First-principles data

| Formula | Symmetry | Case | Method | Surface energy [J/m2] |
|---|---|---|---|---|
| In₂NSr₆ (111) surface | Fm3̄m | top layer Sr₃In, then N | r²SCAN | 0.52 |
| Ba₂CaO₈V₂ (011̄2) surface | R3̄m | top layer O, then Ba | r²SCAN | 0.68 |
| GaNb₂Rh₂Sb (110) surface | I4̄2d | top layer GaNb2Rh2Sb, then GaNb2Rh2Sb | r²SCAN | 2.10 |
| L10 CuNi (101) surface | P4/mmm | top layer CuNi, then CuNi | r²SCAN | 1.81 |
| AsO₄Sc (112) surface | Cmcm | top layer O, then O | r²SCAN | 0.68 |
| Al₉Co₂Eu (101̄0) surface | P6/mmm | top layer half a layer of EuAl, then 2 Al | r²SCAN | 1.43 |
| CLa₂N₂O₂ (011̄1) surface | P3̄m1 | top layer O, then N | r²SCAN | 0.58 |
| BaSrAuGe2Si | Fmmm | (111) surface, ending in AuGe over BaSr | r²SCAN | 0.64 |
| La₂Te (001) surface | I4/mmm | top layer La, then Te | r²SCAN+rVV10 | 0.91 |
| 4M-FSeY (012) surface | - | top layer F, then Se | r²SCAN | 0.56 |
| BFe (111) surface | Cmcm | top layer B, then Fe | r²SCAN | 2.17 |
| Sb₂Sc₃Te (001) surface | Immm | top layer half a layer of ScTe, then Sb | r²SCAN+rVV10 | 0.91 |
| Dy₃GaS₆ (110) surface | Cmc2₁ | top layer S, then Dy, S and S | r²SCAN | 0.65 |
| Bi4Te5Se | C2/m | (001) surface, ending in half a plane of Te over Te and Bi | r²SCAN+rVV10 | 0.27 |
| double perovskite CoMnNd₂O₆ (010) surface | - | top layer O, then O and Nd | r²SCAN+U | 1.49 |
| HfSi₂Zr₂ (110) surface | P4/mbm | top layer half a layer of Hf, then Zr | r²SCAN | 2.42 |